MACE-MPA-0 (machine-learned potential) run on rhombohedral WTa2ZrC4 in R3m, rhombohedral (remark: without LO-TO splitting) finished: highest Γ-point phonon frequency = 661 cm^-1
PET-OMAD-S (machine-learned potential) run on triclinic In2Ag13 in P-1, triclinic (remark: without LO-TO splitting) finished: highest Γ-point phonon frequency = 164 cm^-1
SevenNet-l3i5 (machine-learned potential) run on rhombohedral Co4Fe in R-3m, rhombohedral (remark: without LO-TO splitting) finished: highest Γ-point phonon frequency = 258 cm^-1
PET-MAD-S 1.6 (machine-learned potential) run on tetragonal InRh2Hf2 in P4/mbm, tetragonal (remark: without LO-TO splitting) finished: highest Γ-point phonon frequency = 218 cm^-1
DFT-PBEsol run on monoclinic BiIrSb in P21/c, monoclinic (remark: without LO-TO splitting) finished: highest Γ-point phonon frequency = 229 cm^-1
DFT-PBEsol run on Ru2AlP in Cmcm (remark: without LO-TO splitting) finished: highest Γ-point phonon frequency = 476 cm^-1
DFT-PBEsol run on LiRhS2 in P-3m1 (remark: without LO-TO splitting) finished: highest Γ-point phonon frequency = 339 cm^-1
SevenNet-0 (machine-learned potential) run on monoclinic CuPdSr3 in P21/m, monoclinic (remark: without LO-TO splitting) finished: highest Γ-point phonon frequency = 140 cm^-1
DFT-PBEsol run on tetragonal PtCaGeSi2 in I4mm, tetragonal (remark: without LO-TO splitting) finished: highest Γ-point phonon frequency = 350 cm^-1
PET-OMat-S (machine-learned potential) run on monoclinic Ni4Pt3Co2 in C2/m, monoclinic (remark: without LO-TO splitting) finished: highest Γ-point phonon frequency = 240 cm^-1
DFT-PBEsol run on RuNiSi in Pnma (remark: without LO-TO splitting) finished: highest Γ-point phonon frequency = 405 cm^-1
DFT-PBEsol run on monoclinic PtLaGe3 in P2/m, monoclinic (remark: without LO-TO splitting) finished: highest Γ-point phonon frequency = 269 cm^-1
SevenNet-l3i5 (machine-learned potential) run on orthorhombic Y3Si in Pnma, orthorhombic (remark: without LO-TO splitting) finished: highest Γ-point phonon frequency = 265 cm^-1
PET-OMAD-S (machine-learned potential) run on RbBeCl3 in Cmc21 (remark: without LO-TO splitting) finished: highest Γ-point phonon frequency = 618 cm^-1
PET-OMat-S (machine-learned potential) run on FePt4Pd4 in I4/mmm (remark: without LO-TO splitting) finished: highest Γ-point phonon frequency = 186 cm^-1
DFT-PBEsol run on tetragonal In6Pd4Sr in I-42m, tetragonal (remark: without LO-TO splitting) finished: highest Γ-point phonon frequency = 211 cm^-1
DFT-r2SCAN run on Ag3ZnAl6 in P-3m1 (remark: without LO-TO splitting) finished: highest Γ-point phonon frequency = 357 cm^-1
EAM (force field) run on TiTaMoCo in F-43m (remark: without LO-TO splitting) finished: highest Γ-point phonon frequency = 246 cm^-1
PET-MAD-S 1.6 (machine-learned potential) run on tetragonal AlRu4Ti5 in P4/mmm, tetragonal (remark: without LO-TO splitting) finished: highest Γ-point phonon frequency = 338 cm^-1
DFT-PBEsol run on tetragonal AlFeO4 in I41md, tetragonal (remark: not the ground state; without LO-TO splitting) finished: highest Γ-point phonon frequency = 774 cm^-1
MACE-MPA-0 (machine-learned potential) run on Tl4ZrTe4 in C2/m (remark: doubtful: it relaxed to a cell whose proportions differ from the given one's by over 8%; without LO-TO splitting) finished: highest Γ-point phonon frequency = 132 cm^-1
DFT-PBEsol run on orthorhombic In2MgSr8 in Immm, orthorhombic (remark: without LO-TO splitting) finished: highest Γ-point phonon frequency = 148 cm^-1
DFT-PBEsol run on tetragonal SnPb3S2Se2 in P4/mmm, tetragonal (remark: without LO-TO splitting) finished: highest Γ-point phonon frequency = 178 cm^-1
PET-OMAD-S (machine-learned potential) run on tetragonal ScY2Mg3 in P4/mmm, tetragonal (remark: without LO-TO splitting) finished: highest Γ-point phonon frequency = 238 cm^-1
PET-OMat-S (machine-learned potential) run on trigonal Cu2AgCo3 in P3m1, trigonal (remark: without LO-TO splitting) finished: highest Γ-point phonon frequency = 289 cm^-1
MACE-MPA-0 (machine-learned potential) run on tetragonal NiRhLaSi2 in P4/nmm, tetragonal (remark: without LO-TO splitting) finished: highest Γ-point phonon frequency = 297 cm^-1
PET-OMat-S+D3(BJ) (machine-learned potential) run on tetragonal SnCdNaKS4 in I-4, tetragonal (remark: without LO-TO splitting) finished: highest Γ-point phonon frequency = 351 cm^-1
DFT-PBEsol run on rhombohedral Cr7Mo6 in R-3m, rhombohedral (remark: without LO-TO splitting) finished: highest Γ-point phonon frequency = 399 cm^-1
DFT-PBEsol run on La3GaO in P4/mmm (remark: without LO-TO splitting) finished: highest Γ-point phonon frequency = 373 cm^-1
DFT-PBEsol run on hexagonal InTi4GeN2 in P-6m2, hexagonal (remark: without LO-TO splitting) finished: highest Γ-point phonon frequency = 600 cm^-1
PET-OMAD-S (machine-learned potential) run on hexagonal AuHf4C2P in P-6m2, hexagonal (remark: without LO-TO splitting) finished: highest Γ-point phonon frequency = 545 cm^-1
MACE-MPA-0 (machine-learned potential) run on CaTi2Ir2 in I4/mmm (remark: without LO-TO splitting) finished: highest Γ-point phonon frequency = 254 cm^-1